When the etch step (*Si)2(*SiCl)GeCl + HCl(g) → (*Si)(*SiCl)GeCl2 + *SiH (HCl breaking the Ge-Si back bond; Ge in place of the reacting Si atom) on Si(100)-(2×1), with one Cl on each dimer atom (1.18 nm² cell) is calculated with r2SCAN+rVV10 (remark: this method missed its lab check on barriers; a lower path may exist), the barrier height measured from the adsorbed state is 1.71 eV, the E_TS relative to the separated reactants is 1.53 eV, the reverse reaction barrier is 1.11 eV and the maximum energy climb along the reaction path, from any state to a later one is 1.71 eV.
When the etch step (*O)3SiF + H2(g) → (*O)2SiHF + *OH (H2 breaking the Si-O back bond) on single-silanol-terminated (101) surface of α-cristobalite SiO2 with a hydroxyl density of 4.9 nm⁻² (lateral cell size: 1.63 nm²) is calculated with HSE06-D3(BJ)//r2SCAN+rVV10 (remark: r2SCAN+rVV10 missed its lab check on barriers), the barrier height ΔE‡ above the adsorbed pre-reaction complex is 2.51 eV, the E_TS (relative to separated reactants) is 2.43 eV and the E_a,rev is 1.07 eV.
When the reaction Si2H6(g) → SiH3* + SiH3* (dissociative adsorption) at two neighbouring rebonded atoms at a step's foot (bare Ge and bare Ge) on Si(001)-(2×1) with SB steps having rebonded edges and H passivation away from the reaction site (4.73 nm² simulation cell) is calculated with HSE06-D3(BJ)//r2SCAN+rVV10 (remark: r2SCAN+rVV10 missed its lab check on barriers), the ΔE‡ (from the adsorbed state) is 0.33 eV, the TS energy vs. separated reactants is -0.32 eV, the E_a,rev is 2.27 eV and the overall barrier height, largest energy difference between any state and a later, higher one is 0.33 eV.
We ran HSE06-D3(BJ)//r2SCAN+rVV10 on the etch step (*N)3Si(NH2) + HF(g) → (*N)3SiF + NH3(g) (HF replacing NH2) on amorphous Si3N4 substrate covered with NH2 at 4.3 per nm² and NH at 4.3 per nm² (initial coordination shell of the reacting Si: 4 N at 1.73, 1.73, 1.79 and 1.79 Å, scissile bond 1.73 Å, supercell area 1.16 nm²) (remark: r2SCAN+rVV10 missed its lab check on barriers; its edge-sharing tetrahedra may be unusually reactive; one patch of a glass that a learned potential made; one site of one small amorphous model; the surface is metastable, as it has a lower form) and found that its barrier height ΔE‡ above the adsorbed pre-reaction complex is 1.14 eV, its E_TS (relative to separated reactants) is 0.21 eV and its reverse activation barrier with respect to the adsorbed final state is 1.70 eV.
When the reaction SiMe2(nBu)(NMe2) → SiMe2(nBu)* + NMe2* (SiMe2(nBu)(NMe2) = butyl(dimethylamino)dimethylsilane) on a-HfO2 with a surface OH coverage of 6.7 per nm² (1.19 nm² periodic slab model) is calculated with optB88-vdW//r2SCAN+rVV10 (remark: r2SCAN+rVV10 missed its lab check on barriers; a lower path may exist; crowded by its periodic images; one patch of a glass that a learned potential made), the barrier height measured from the adsorbed state is 1.72 eV.